Formula	Symmetry	Method	Average volume per atom [Å³/atom]
Ag2HgPbS2TeSe	P1	MACE-MPA-0 (machine-learned potential)	29.3